Calculated properties

With PBEsol on HSE06 geometries, we obtain for a complex of the N self-interstitial and Ge incorporated on the Al sublattice in wurtzite AlN (charge +1, spin 1/2, about Cs symmetry, nucleus: N with 1 Ge at 1.84 Å and 3 Al at 1.89 to 1.94 Å, 2.82 Å from the atom with the most spin, mean of 2 alike) an isotropic part of the nitrogen-14 hyperfine tensor of 2.84 MHz, a ¹⁴N dipolar HFCC A_dip (A∥ = A_iso + 2A_dip) of 0.97 MHz, a CQ(¹⁴N) of 1.89 MHz and a spin density integrated over the atom's Voronoi cell of 0.017 electrons.